Relaxed structures from a DFT study of the reaction Sn(NMe2)4 → Sn(NMe2)3* + NMe2* (dissociative adsorption) on bare anatase TiO2(101)

They can include metastable forms, forms that only their symmetry keeps from distorting, and reference structures, such as a clean host or a free molecule. Many lattices were held, and may come from another functional. Learned potentials proposed many of the starting structures, and made any amorphous part.

A slab (8 C, 24 H, 4 N, 96 O, 1 Sn and 48 Ti atoms), relaxed in r2SCAN+rVV10 with the first 36 atoms held:
181
Lattice="11.3252 0 0 0 10.2475 0 0 0 32.5" pbc="T T F"
O 3.773 1.525 6
O 7.548 1.525 6
O 11.323 1.525 6
O 1.886 6.649 6
O 5.661 6.649 6
O 9.436 6.649 6
O 1.886 3.627 6.66
O 5.661 3.627 6.66
O 9.436 3.627 6.66
O 3.773 8.751 6.66
O 7.548 8.751 6.66
O 11.323 8.751 6.66
Ti 3.774 3.12 6.878
Ti 7.549 3.12 6.878
Ti 11.324 3.12 6.878
Ti 1.886 8.243 6.878
Ti 5.661 8.243 6.878
Ti 9.436 8.243 6.878
Ti 3.773 0.345 7.408
Ti 7.548 0.345 7.408
Ti 11.323 0.345 7.408
O 3.773 5.083 7.402
O 7.548 5.083 7.402
O 11.324 5.083 7.402
Ti 1.885 5.469 7.408
Ti 5.66 5.469 7.408
Ti 9.435 5.469 7.408
O 1.886 10.207 7.402
O 5.661 10.207 7.402
O 9.436 10.207 7.402
O 3.774 2.171 8.378
O 7.549 2.171 8.378
O 11.324 2.171 8.378
O 1.886 7.295 8.378
O 5.661 7.295 8.378
O 9.436 7.295 8.378
O 5.66 5.044 9.447
O 9.437 5.046 9.447
O 1.887 5.041 9.454
O 3.773 10.162 9.457
O 7.55 10.162 9.452
O 11.323 10.159 9.468
Ti 11.322 1.644 10.319
Ti 3.774 1.669 10.322
Ti 7.549 1.672 10.321
Ti 1.884 6.788 10.303
Ti 5.66 6.803 10.318
Ti 9.439 6.803 10.317
O 1.885 2.064 10.371
O 5.661 2.069 10.37
O 9.437 2.066 10.371
O 0.001 7.197 10.376
O 3.77 7.198 10.371
O 7.549 7.2 10.366
O 3.773 3.564 10.937
O 7.549 3.565 10.938
O 11.324 3.565 10.93
Ti 1.879 3.928 11.009
Ti 9.444 3.947 10.98
Ti 5.66 3.952 10.981
O 1.886 8.687 10.959
O 5.66 8.689 10.954
O 9.438 8.688 10.958
Ti 0.004 9.066 11.048
Ti 3.768 9.075 11.002
Ti 7.55 9.077 10.993
O 7.546 0.611 11.842
O 1.88 5.735 11.839
O 5.662 5.741 11.836
O 9.44 5.742 11.839
O 0.006 0.614 11.86
O 3.766 0.615 11.851
O 5.649 3.547 12.947
O 9.454 3.544 12.94
O 1.881 3.527 12.972
O -0.001 8.656 13.009
O 3.771 8.665 12.976
O 7.554 8.661 12.968
Ti 1.882 5.332 13.749
Ti 3.771 0.207 13.817
Ti 7.548 0.202 13.813
Ti 11.322 0.16 13.826
Ti 5.661 5.342 13.796
Ti 9.44 5.347 13.788
O 3.772 5.726 13.848
O 7.549 5.73 13.843
O 1.883 0.588 13.891
O 5.656 0.583 13.865
O 9.439 0.58 13.86
O -0.001 5.72 13.878
O 3.774 2.08 14.448
O 7.547 2.088 14.387
Ti 9.444 2.476 14.449
O 5.66 7.209 14.441
O 11.323 2.08 14.465
Ti 5.662 2.487 14.461
O 1.888 7.201 14.464
O 9.437 7.198 14.481
Ti 3.766 7.604 14.5
Ti 7.549 7.611 14.493
Ti 1.875 2.448 14.558
Ti 0.008 7.574 14.626
O 5.668 4.249 15.332
O 9.411 4.239 15.318
O 1.895 4.274 15.316
O 0.004 9.378 15.392
O 3.752 9.372 15.369
O 7.548 9.375 15.359
O 5.702 2.013 16.408
O 9.383 2.01 16.398
O 7.516 7.137 16.444
O 1.907 2.079 16.52
O 0.021 7.148 16.528
O 3.798 7.145 16.454
Ti 1.893 3.939 17.219
Ti 9.454 3.878 17.306
O 3.788 4.264 17.346
O 11.314 4.321 17.274
Ti 5.667 3.846 17.357
O 7.545 4.231 17.369
Ti 11.293 8.904 17.405
Ti 3.771 8.995 17.384
Ti 7.551 8.957 17.405
O 5.664 9.353 17.405
O 9.426 9.358 17.397
O 1.865 9.399 17.489
Ti 5.671 1.068 17.902
Ti 9.424 1.085 17.901
Ti 7.538 6.182 17.936
Ti 3.796 6.212 17.963
O 3.786 0.599 18.085
Ti 1.841 1.017 18.123
O 9.407 5.68 18.125
O 7.553 0.564 18.177
O 11.286 0.594 18.15
O 1.92 5.717 18.154
O 5.668 5.669 18.197
Ti 0.003 6.107 18.203
O 5.652 2.669 18.782
O 9.531 2.705 18.763
O 1.74 2.917 18.792
O 3.773 7.826 18.821
O 7.561 7.784 18.82
O 11.248 7.816 18.877
H 3.801 3.864 19.899
N 1.874 0.927 20.279
H 9.348 4.513 20.337
N 0.043 5.166 20.258
H 1.494 9.088 20.321
H 3.862 1.657 20.449
H 0.065 10.104 20.565
H 3.693 10.138 20.605
Sn 1.032 3.109 20.696
H 1.863 6.198 20.697
C 3.234 0.859 20.844
H 9.605 6.216 20.775
C 1.13 10.013 20.784
C 3.818 4.253 20.919
C 10.013 5.2 20.856
H 3.881 5.362 20.88
H 0.376 7.1 21.031
H 9.241 2.597 21.108
C 0.844 6.112 21.074
H 4.762 3.906 21.369
N 2.674 3.797 21.669
H 3.201 0.963 21.936
H 9.585 1.028 21.855
H 10.051 4.925 21.916
H 1.262 9.913 21.868
C 9.684 2.121 21.98
H 0.875 5.799 22.123
N 11.061 2.529 22.176
H 9.088 2.397 22.864
C 2.688 4.268 23.034
H 2.869 5.356 23.088
H 0.078 0.736 23.273
C 0.34 1.804 23.284
H 1.43 1.881 23.275
H 1.74 4.069 23.538
H 3.489 3.78 23.614
H 11.312 2.217 24.242

A slab (8 C, 24 H, 4 N, 96 O, 1 Sn and 48 Ti atoms), relaxed in r2SCAN+rVV10 with the first 36 atoms held:
181
Lattice="11.3252 0 0 0 10.2475 0 0 0 32.5" pbc="T T F"
O 3.773 1.525 6
O 7.548 1.525 6
O 11.323 1.525 6
O 1.886 6.649 6
O 5.661 6.649 6
O 9.436 6.649 6
O 1.886 3.627 6.66
O 5.661 3.627 6.66
O 9.436 3.627 6.66
O 3.773 8.751 6.66
O 7.548 8.751 6.66
O 11.323 8.751 6.66
Ti 3.774 3.12 6.878
Ti 7.549 3.12 6.878
Ti 11.324 3.12 6.878
Ti 1.886 8.243 6.878
Ti 5.661 8.243 6.878
Ti 9.436 8.243 6.878
Ti 3.773 0.345 7.408
Ti 7.548 0.345 7.408
Ti 11.323 0.345 7.408
O 3.773 5.083 7.402
O 7.548 5.083 7.402
O 11.324 5.083 7.402
Ti 1.885 5.469 7.408
Ti 5.66 5.469 7.408
Ti 9.435 5.469 7.408
O 1.886 10.207 7.402
O 5.661 10.207 7.402
O 9.436 10.207 7.402
O 3.774 2.171 8.378
O 7.549 2.171 8.378
O 11.324 2.171 8.378
O 1.886 7.295 8.378
O 5.661 7.295 8.378
O 9.436 7.295 8.378
O 5.659 5.042 9.448
O 9.439 5.043 9.449
O 7.549 10.164 9.447
O 1.888 5.037 9.462
O 3.772 10.165 9.456
O 11.323 10.162 9.462
Ti 0.001 1.655 10.318
Ti 3.774 1.67 10.32
Ti 7.549 1.674 10.319
Ti 1.883 6.776 10.303
Ti 5.658 6.8 10.319
Ti 9.438 6.801 10.316
O 1.887 2.068 10.375
O 5.661 2.071 10.37
O 9.438 2.068 10.371
O 0 7.194 10.374
O 3.769 7.195 10.372
O 7.548 7.196 10.365
O 0.001 3.564 10.941
O 3.773 3.564 10.947
O 7.55 3.565 10.942
O 1.885 8.688 10.949
O 5.658 8.689 10.945
O 9.437 8.689 10.946
Ti 1.883 3.927 11.036
Ti 9.443 3.947 10.984
Ti 5.66 3.953 10.987
Ti 0.005 9.066 11.026
Ti 3.764 9.072 10.998
Ti 7.548 9.075 10.984
O 7.547 0.612 11.836
O 1.877 5.736 11.846
O 5.659 5.74 11.837
O 9.437 5.741 11.841
O 0.014 0.615 11.854
O 3.763 0.618 11.851
O 9.455 3.54 12.946
O 1.887 3.531 13
O 5.652 3.546 12.954
O 3.769 8.669 12.966
O 7.552 8.662 12.954
O 11.319 8.658 12.988
Ti 0.002 0.18 13.811
Ti 3.776 0.21 13.806
Ti 7.549 0.206 13.803
Ti 1.879 5.308 13.758
Ti 5.653 5.339 13.802
Ti 9.435 5.345 13.788
O 7.546 5.722 13.847
O 1.889 0.593 13.906
O 5.658 0.59 13.858
O 9.442 0.585 13.851
O 3.765 5.714 13.852
O 11.32 5.712 13.874
O 7.551 2.088 14.388
O 1.883 7.21 14.427
O 5.652 7.209 14.425
O 0.001 2.077 14.474
O 3.778 2.078 14.469
Ti 5.663 2.489 14.473
Ti 9.443 2.472 14.457
O 9.434 7.198 14.47
Ti 3.756 7.598 14.488
Ti 7.543 7.612 14.476
Ti 1.883 2.43 14.635
Ti 0.011 7.583 14.57
O 9.415 4.236 15.324
O 5.651 4.255 15.342
O 7.546 9.376 15.34
O 1.883 4.288 15.361
O 0.005 9.377 15.366
O 3.766 9.363 15.355
O 5.738 2.024 16.411
O 9.391 2.003 16.41
O 3.749 7.128 16.436
O 7.492 7.144 16.422
O 0.048 7.146 16.493
O 1.908 2.093 16.556
Ti 1.884 3.878 17.236
Ti 9.45 3.88 17.299
O 11.317 4.299 17.321
O 9.426 9.382 17.333
Ti 5.654 3.843 17.371
O 3.762 4.24 17.39
O 7.535 4.225 17.389
Ti 11.297 8.94 17.368
Ti 3.781 9.01 17.351
Ti 7.563 8.961 17.389
O 5.684 9.348 17.383
O 1.864 9.39 17.471
Ti 5.677 1.063 17.898
Ti 9.423 1.085 17.923
Ti 7.521 6.184 17.905
O 3.821 0.607 18.005
O 9.401 5.703 18.044
Ti 3.761 6.216 17.958
Ti 11.316 6.16 18.108
O 7.567 0.554 18.203
O 11.269 0.551 18.235
O 1.897 5.7 18.228
O 5.648 5.677 18.175
Ti 1.836 0.937 18.306
O 5.645 2.665 18.79
O 9.541 2.723 18.767
O 3.798 7.834 18.798
O 7.588 7.779 18.801
O 11.201 7.843 18.829
O 1.682 2.858 18.903
H 3.757 3.953 19.897
N 2.177 0.482 20.153
H 9.203 4.558 20.26
N 11.171 5.362 20.279
H 2.107 8.621 20.268
H 3.847 1.743 20.385
H 0.55 9.438 20.471
H 4.177 0.008 20.617
Sn 0.866 3.502 20.61
H 9.32 6.285 20.676
C 1.616 9.505 20.694
C 3.438 0.814 20.783
C 9.786 5.301 20.802
H 3.821 5.485 20.831
H 1.605 6.439 20.813
C 3.739 4.38 20.902
H 9.181 2.549 21.049
C 0.569 6.33 21.14
H 0.074 7.299 21.051
H 9.826 0.912 21.267
H 4.649 4.029 21.409
N 2.557 3.96 21.621
C 9.77 1.922 21.713
H 1.754 9.473 21.783
H 3.316 0.931 21.869
H 9.782 5.044 21.869
N 11.083 2.485 21.969
H 0.551 6.024 22.193
H 0.433 0.595 22.672
H 9.237 1.823 22.669
C 0.493 1.662 22.921
H 1.547 1.942 22.962
C 2.537 4.451 22.981
H 2.675 5.544 23.036
H 1.595 4.207 23.479
H 3.352 3.993 23.565
H 0.062 1.796 23.924

A slab (8 C, 24 H, 4 N, 96 O, 1 Sn and 48 Ti atoms), relaxed in r2SCAN+rVV10 with the first 36 atoms held:
181
Lattice="11.3252 0 0 0 10.2475 0 0 0 32.5" pbc="T T F"
O 3.773 1.525 6
O 7.548 1.525 6
O 11.323 1.525 6
O 1.885 6.649 6
O 5.661 6.649 6
O 9.436 6.649 6
O 1.886 3.627 6.66
O 5.661 3.627 6.66
O 9.436 3.627 6.66
O 3.773 8.751 6.66
O 7.548 8.751 6.66
O 11.323 8.751 6.66
Ti 3.774 3.12 6.878
Ti 7.549 3.12 6.878
Ti 11.324 3.12 6.878
Ti 1.886 8.243 6.878
Ti 5.661 8.243 6.878
Ti 9.436 8.243 6.878
Ti 3.773 0.345 7.408
Ti 7.548 0.345 7.408
Ti 11.323 0.345 7.408
O 3.773 5.083 7.402
O 7.548 5.083 7.402
O 11.323 5.083 7.402
Ti 1.885 5.469 7.408
Ti 5.66 5.469 7.408
Ti 9.435 5.469 7.408
O 1.886 10.207 7.402
O 5.661 10.207 7.402
O 9.436 10.207 7.402
O 3.773 2.171 8.378
O 7.549 2.171 8.378
O 11.324 2.171 8.378
O 1.886 7.295 8.378
O 5.661 7.295 8.378
O 9.436 7.295 8.378
O 5.662 5.045 9.449
O 9.439 5.044 9.448
O 1.887 5.041 9.455
O 0.001 10.163 9.456
O 3.774 10.158 9.468
O 7.548 10.162 9.453
Ti 3.777 1.645 10.32
Ti 0.001 1.671 10.322
Ti 7.55 1.671 10.321
Ti 1.89 6.788 10.304
Ti 5.659 6.802 10.318
Ti 9.438 6.802 10.319
O 1.89 2.065 10.372
O 5.663 2.067 10.372
O 9.438 2.07 10.369
O 0.003 7.198 10.372
O 3.773 7.197 10.377
O 7.55 7.2 10.368
O 0.002 3.564 10.938
O 3.776 3.565 10.933
O 7.55 3.565 10.94
Ti 1.896 3.93 11.01
Ti 5.656 3.948 10.982
Ti 9.439 3.952 10.982
O 1.888 8.688 10.959
O 5.661 8.689 10.959
O 9.439 8.69 10.954
Ti 0.005 9.077 11
Ti 3.77 9.067 11.046
Ti 7.549 9.076 10.995
O 7.556 0.612 11.844
O 1.894 5.735 11.839
O 5.66 5.742 11.841
O 9.436 5.74 11.837
O 0.008 0.617 11.85
O 3.771 0.613 11.86
O 5.649 3.545 12.944
O 1.895 3.528 12.973
O 9.452 3.545 12.95
O 0.004 8.668 12.974
O 3.776 8.656 13.011
O 7.544 8.662 12.97
Ti 0.005 0.211 13.818
Ti 3.78 0.161 13.827
Ti 7.554 0.203 13.814
Ti 1.894 5.333 13.752
Ti 5.661 5.347 13.793
Ti 9.44 5.342 13.799
O 0.003 5.727 13.848
O 7.551 5.728 13.848
O 1.894 0.59 13.887
O 5.663 0.581 13.864
O 9.445 0.585 13.867
O 3.776 5.72 13.88
O 7.555 2.088 14.393
O 9.44 7.211 14.438
O 0.003 2.08 14.455
O 3.78 2.081 14.463
Ti 5.658 2.478 14.453
Ti 9.439 2.49 14.466
O 1.887 7.202 14.467
O 5.664 7.199 14.482
Ti 0.01 7.607 14.493
Ti 7.552 7.613 14.496
Ti 1.903 2.449 14.555
Ti 3.769 7.577 14.625
O 5.685 4.241 15.324
O 9.433 4.25 15.335
O 1.879 4.272 15.316
O 0.028 9.376 15.367
O 3.773 9.379 15.393
O 7.557 9.373 15.362
O 5.717 2.009 16.401
O 9.398 2.014 16.418
O 7.581 7.133 16.448
O 11.288 7.153 16.444
O 1.883 2.072 16.519
O 3.761 7.147 16.531
Ti 1.884 3.931 17.223
Ti 5.65 3.875 17.318
O 3.784 4.31 17.291
O 11.311 4.265 17.34
Ti 9.437 3.844 17.368
O 7.557 4.23 17.371
Ti 3.811 8.898 17.408
Ti 0.005 8.996 17.383
Ti 7.552 8.955 17.409
O 5.679 9.354 17.4
O 9.44 9.354 17.407
O 1.914 9.397 17.489
Ti 5.682 1.083 17.903
Ti 9.434 1.07 17.911
Ti 7.559 6.178 17.941
Ti 11.3 6.213 17.944
O 11.32 0.596 18.091
Ti 1.94 1.009 18.117
O 1.85 5.725 18.119
O 5.69 5.671 18.147
O 3.821 0.591 18.156
O 7.552 0.563 18.182
O 9.431 5.669 18.201
Ti 3.764 6.104 18.207
O 5.581 2.7 18.767
O 9.463 2.67 18.793
O 1.999 2.908 18.798
O 0.007 7.821 18.815
O 7.544 7.782 18.823
O 3.849 7.814 18.882
H 0.272 4.542 19.973
N 1.94 0.895 20.278
N 3.638 5.175 20.259
H 5.599 4.369 20.446
H 3.622 9.853 20.41
H 11.305 1.708 20.474
H 1.88 6.343 20.577
H 2.063 9.063 20.624
H 0.083 10.179 20.594
Sn 2.706 3.07 20.708
H 5.479 6.13 20.695
C 0.578 0.878 20.85
C 2.632 9.975 20.841
H 5.02 1.036 20.851
C 4.987 5.165 20.871
C 0.026 4.434 21.036
C 2.844 6.148 21.05
H 10.407 3.866 21.07
H 3.39 7.095 21.103
H 11.156 5.436 21.454
H 6.08 2.221 21.626
N 1.093 3.746 21.722
C 5.183 1.598 21.772
H 0.626 0.945 21.943
H 2.729 10.078 21.93
H 4.924 5.027 21.954
N 4.01 2.37 22.124
H 2.66 5.787 22.068
H 5.403 0.873 22.569
H 11.103 2.827 23.093
C 0.742 3.364 23.067
C 4.213 3.098 23.362
H 5.185 3.614 23.4
H 1.495 2.702 23.499
H 3.431 3.845 23.524
H 0.641 4.24 23.732
H 4.186 2.399 24.213

A slab (8 C, 24 H, 4 N, 96 O, 1 Sn and 48 Ti atoms), relaxed in r2SCAN+rVV10 with the first 36 atoms held:
181
Lattice="11.3252 0 0 0 10.2475 0 0 0 32.5" pbc="T T F"
O 3.773 1.525 6
O 7.548 1.525 6
O 11.323 1.525 6
O 1.885 6.649 6
O 5.661 6.649 6
O 9.436 6.649 6
O 1.886 3.627 6.66
O 5.661 3.627 6.66
O 9.436 3.627 6.66
O 3.773 8.751 6.66
O 7.548 8.751 6.66
O 11.323 8.751 6.66
Ti 3.774 3.12 6.878
Ti 7.549 3.12 6.878
Ti 11.324 3.12 6.878
Ti 1.886 8.243 6.878
Ti 5.661 8.243 6.878
Ti 9.436 8.243 6.878
Ti 3.773 0.345 7.408
Ti 7.548 0.345 7.408
Ti 11.323 0.345 7.408
O 3.773 5.083 7.402
O 7.548 5.083 7.402
O 11.323 5.083 7.402
Ti 1.885 5.469 7.408
Ti 5.66 5.469 7.408
Ti 9.435 5.469 7.408
O 1.886 10.207 7.402
O 5.661 10.207 7.402
O 9.436 10.207 7.402
O 3.773 2.171 8.378
O 7.549 2.171 8.378
O 11.324 2.171 8.378
O 1.886 7.295 8.378
O 5.661 7.295 8.378
O 9.436 7.295 8.378
O 3.773 10.165 9.449
O 7.549 10.166 9.45
O 1.885 5.035 9.459
O 5.662 5.038 9.452
O 9.437 5.034 9.461
O 11.324 10.166 9.453
Ti 3.774 1.672 10.32
Ti 7.55 1.672 10.32
Ti 11.323 1.67 10.32
Ti 1.886 6.778 10.316
Ti 5.662 6.793 10.322
Ti 9.439 6.776 10.318
O 1.886 2.069 10.371
O 5.662 2.072 10.368
O 9.436 2.07 10.372
O -0.001 7.188 10.375
O 3.772 7.19 10.371
O 7.551 7.189 10.372
O 1.885 8.687 10.938
O 5.662 8.688 10.935
O 9.438 8.687 10.937
O 3.774 3.562 10.956
O 7.549 3.563 10.957
O 11.323 3.561 10.956
Ti 1.885 3.938 11.02
Ti 9.437 3.94 11.024
Ti 5.662 3.952 10.994
Ti 3.769 9.071 10.983
Ti 7.553 9.07 10.984
Ti 11.323 9.07 10.99
O 3.771 0.613 11.842
O 7.552 0.613 11.843
O 11.322 0.615 11.847
O 1.886 5.727 11.847
O 5.662 5.732 11.845
O 9.439 5.726 11.85
O 3.778 8.661 12.95
O 7.548 8.662 12.949
O 1.878 3.514 12.987
O 5.662 3.529 12.97
O 9.443 3.514 12.996
O 11.324 8.666 12.955
Ti 3.772 0.202 13.802
Ti 7.551 0.204 13.8
Ti 11.321 0.208 13.805
Ti 1.887 5.29 13.797
Ti 5.664 5.317 13.816
Ti 9.439 5.285 13.809
O 1.884 0.588 13.868
O 5.662 0.585 13.862
O 9.437 0.589 13.873
O 0 5.691 13.868
O 3.774 5.697 13.857
O 7.551 5.697 13.855
O 1.885 7.197 14.408
O 5.663 7.196 14.424
O 9.44 7.197 14.409
O 3.776 2.07 14.455
O 7.547 2.068 14.463
O 11.322 2.062 14.505
Ti 5.661 2.476 14.493
Ti 0 7.585 14.46
Ti 3.766 7.59 14.458
Ti 7.56 7.589 14.457
Ti 1.888 2.449 14.576
Ti 9.432 2.455 14.588
O 3.759 9.355 15.338
O 7.562 9.353 15.338
O 11.322 9.357 15.345
O 1.898 4.242 15.356
O 5.667 4.237 15.362
O 9.426 4.242 15.37
O 5.657 1.998 16.443
O 0.002 7.131 16.408
O 3.759 7.118 16.406
O 7.569 7.114 16.401
O 1.919 1.994 16.506
O 9.4 1.997 16.526
O 0.002 4.25 17.348
Ti 7.543 8.96 17.343
Ti 11.323 8.975 17.336
O 5.658 9.355 17.333
Ti 1.884 3.823 17.351
Ti 5.664 3.826 17.402
Ti 9.452 3.812 17.388
O 3.779 4.217 17.401
O 7.551 4.205 17.425
Ti 3.769 8.96 17.351
O 1.888 9.373 17.407
O 9.433 9.369 17.415
Ti 5.658 1.046 17.933
Ti 0.002 6.179 17.904
Ti 3.771 6.173 17.901
Ti 7.557 6.169 17.897
Ti 1.895 1.039 18.137
Ti 9.428 1.029 18.146
O 1.891 5.691 18.144
O 5.663 5.668 18.138
O 9.436 5.696 18.144
O -0.001 0.54 18.2
O 3.794 0.528 18.209
O 7.524 0.529 18.198
O 5.657 2.643 18.825
O 1.827 2.757 18.825
O 0.004 7.791 18.773
O 3.807 7.78 18.773
O 7.498 7.776 18.764
O 9.537 2.743 18.861
H 1.214 8.858 20.243
H 1.202 4.168 20.335
H 10.849 4.765 20.251
H 10.122 8.781 20.316
H 8.375 9.008 20.272
N 1.821 0.649 20.373
N 9.461 0.56 20.387
H 2.954 9.124 20.367
H 7.408 0.857 20.713
C 9.301 9.375 20.721
C 1.98 9.468 20.725
H 3.853 1.036 20.762
H 8.374 2.339 20.787
H 2.811 2.463 20.872
C 0.328 4.42 20.93
C 8.356 1.284 21.055
C 2.875 1.399 21.095
Sn 11.29 1.342 21.197
H 0.581 5.262 21.591
N 11.23 3.301 21.746
H 9.226 9.234 21.805
H 1.945 9.325 21.811
H 9.244 4.05 22.016
H 8.407 1.166 22.146
H 2.798 1.237 22.179
C 10.105 3.674 22.591
H 11.069 8.752 22.59
N 0.035 0.545 23.082
H 9.772 2.834 23.205
H 10.422 4.479 23.271
C 11.295 9.391 23.444
H 0.719 2.371 23.883
H 0.929 9.042 23.865
C 0.582 1.329 24.175
H 10.526 9.212 24.213
H 1.561 0.937 24.503
H 11.241 1.302 25.053

A slab (8 C, 24 H, 4 N, 96 O, 1 Sn and 48 Ti atoms), relaxed in r2SCAN+rVV10 with the first 36 atoms held:
181
Lattice="11.3252 0 0 0 10.2475 0 0 0 32.5" pbc="T T F"
O 3.773 1.525 6
O 7.548 1.525 6
O 11.323 1.525 6
O 1.885 6.649 6
O 5.661 6.649 6
O 9.436 6.649 6
O 1.886 3.627 6.66
O 5.661 3.627 6.66
O 9.436 3.627 6.66
O 3.773 8.751 6.66
O 7.548 8.751 6.66
O 11.323 8.751 6.66
Ti 3.774 3.12 6.878
Ti 7.549 3.12 6.878
Ti 11.324 3.12 6.878
Ti 1.886 8.243 6.878
Ti 5.661 8.243 6.878
Ti 9.436 8.243 6.878
Ti 3.773 0.345 7.408
Ti 7.548 0.345 7.408
Ti 11.323 0.345 7.408
O 3.773 5.083 7.402
O 7.548 5.083 7.402
O 11.323 5.083 7.402
Ti 1.885 5.469 7.408
Ti 5.66 5.469 7.408
Ti 9.435 5.469 7.408
O 1.886 10.207 7.402
O 5.661 10.207 7.402
O 9.436 10.207 7.402
O 3.773 2.171 8.378
O 7.549 2.171 8.378
O 11.324 2.171 8.378
O 1.886 7.295 8.378
O 5.661 7.295 8.378
O 9.436 7.295 8.378
O 1.885 5.038 9.454
O 5.662 5.038 9.454
O 9.436 5.039 9.451
O -0.001 10.163 9.451
O 3.773 10.16 9.466
O 7.548 10.164 9.451
Ti 3.774 1.648 10.318
Ti 7.55 1.671 10.32
Ti 11.322 1.672 10.321
Ti 1.889 6.785 10.306
Ti 5.659 6.784 10.306
Ti 9.436 6.798 10.321
O 1.886 2.064 10.37
O 5.661 2.064 10.371
O 9.436 2.071 10.369
O 0.001 7.193 10.371
O 3.773 7.192 10.378
O 7.546 7.193 10.371
O 3.773 3.563 10.935
O 7.549 3.561 10.95
O 1.887 8.686 10.949
O 5.66 8.687 10.949
O 9.436 8.687 10.943
O 11.324 3.561 10.95
Ti 1.893 3.929 11.01
Ti 5.654 3.928 11.012
Ti 9.436 3.953 10.989
Ti 0.003 9.072 10.988
Ti 3.773 9.064 11.036
Ti 7.542 9.072 10.989
O 0 0.614 11.843
O 7.547 0.614 11.843
O 1.892 5.73 11.839
O 5.655 5.731 11.839
O 9.436 5.737 11.839
O 3.772 0.619 11.859
O 1.907 3.519 12.973
O 5.639 3.521 12.971
O 9.436 3.545 12.967
O 0 8.669 12.958
O 3.774 8.664 12.995
O 7.547 8.669 12.958
Ti 3.773 0.183 13.819
Ti 7.552 0.211 13.806
Ti 11.32 0.211 13.806
Ti 1.888 5.323 13.762
Ti 5.659 5.322 13.761
Ti 9.436 5.337 13.808
O 7.55 5.724 13.838
O 11.322 5.724 13.837
O 1.888 0.596 13.879
O 5.658 0.596 13.877
O 9.436 0.585 13.871
O 3.774 5.703 13.885
O 7.557 2.082 14.426
O 11.315 2.082 14.43
O 1.886 7.201 14.442
O 5.661 7.2 14.445
O 9.436 7.212 14.421
O 3.773 2.073 14.533
Ti 9.436 2.496 14.488
Ti 0.006 7.604 14.469
Ti 7.54 7.605 14.471
Ti 5.663 2.45 14.559
Ti 1.883 2.453 14.557
Ti 3.774 7.574 14.577
O 1.829 4.265 15.315
O 5.717 4.263 15.313
O 0.013 9.372 15.35
O 7.532 9.373 15.35
O 9.436 4.254 15.361
O 3.773 9.38 15.371
O 9.434 2.017 16.447
O 7.583 7.145 16.418
O 11.293 7.143 16.418
O 1.772 2.071 16.517
O 5.776 2.067 16.51
O 3.769 7.171 16.49
O 3.772 4.411 17.121
Ti 1.918 3.919 17.245
Ti 5.63 3.921 17.242
Ti 9.436 3.838 17.407
O 0 4.221 17.441
O 7.548 4.222 17.44
Ti 3.77 8.923 17.355
Ti 7.552 8.979 17.368
Ti 11.315 8.978 17.364
O 1.88 9.402 17.426
O 5.663 9.401 17.428
O 9.435 9.366 17.368
Ti 9.434 1.067 17.939
Ti 7.561 6.196 17.911
Ti 11.311 6.197 17.913
O 3.771 0.572 18.1
Ti 1.89 1.024 18.097
Ti 5.652 1.024 18.096
O 1.858 5.734 18.086
O 5.687 5.738 18.071
Ti 3.771 6.124 18.124
O 7.564 0.563 18.193
O 11.305 0.564 18.188
O 9.436 5.681 18.172
O 5.25 2.895 18.745
O 9.435 2.662 18.832
O 2.306 2.897 18.753
O 3.77 7.822 18.842
O 7.554 7.802 18.791
O 11.313 7.803 18.79
N 1.995 0.999 20.224
N 5.541 0.994 20.221
N 3.782 4.954 20.154
H 4.731 9.277 20.242
Sn 3.77 2.64 20.261
H 2.796 9.275 20.269
H 1.035 9.368 20.327
H 1.69 5.033 20.418
H 5.881 4.981 20.409
H 6.486 9.361 20.394
H 0.738 2.692 20.49
H 6.806 2.68 20.48
H 5.11 6.56 20.614
H 11.272 1.129 20.739
H 2.515 6.567 20.736
C 1.962 9.846 20.672
C 5.544 9.847 20.685
H 7.572 1.12 20.805
C 4.999 5.485 20.81
C 0.879 1.688 20.892
C 6.64 1.69 20.907
C 2.588 5.477 20.851
H 1.967 9.772 21.767
H 5.473 9.788 21.777
H 2.589 5.252 21.922
H 4.991 5.348 21.892
H 1.068 1.763 21.97
H 6.424 1.793 21.979
H 3.613 0.516 22.159
N 3.628 2.613 22.349
C 3.758 1.283 22.912
H 3.777 4.59 23.109
H 4.746 1.116 23.374
C 4.049 3.569 23.353
H 5.134 3.54 23.563
H 3.005 1.13 23.702
H 3.538 3.324 24.297
